First-principles data

Within HSE, Li2RbCsSiO4 [P-1] (remark: doubtful: it includes the strain energy of another functional's geometry) is found to have a ΔE_mix vs. P-1 Rb2Li2SiO4 and P-1 Cs2Li2SiO4 of -2.179 meV per atom.